DFT results

Crystal & System & Functional & Remark & C_Q(¹⁷O) [MHz] \\
\hline
amorphous InGaZnO4 of low density (4.75 g/cm³) & O atom (bonded to 2 In and 1 Ga; 3.90 Å from the defect) at interstitial H (charge +1; as a hydroxyl; nearest metals Ga at 2.4 Å, In at 2.7 Å, Ga at 3.3 Å, Zn at 3.5 Å and Ga at 3.7 Å) & HSE06 on r2SCAN geometries & such values missed their lab check; a learned potential made the glass & 5.97 \\